r²SCAN-D4//ωB97X-D3(BJ) gives gaseous MnCp(C2Me2)(CO)⁺ (doublet, cation of: (2-butyne)(carbonyl)(cyclopentadienyl)manganese) (remark: a ground state's spin is unsure) a sextet–doublet electronic energy difference, E(sextet) − E(doublet) of 0.98 eV and a relative electronic energy of the quartet state (doublet = 0) of 0.44 eV.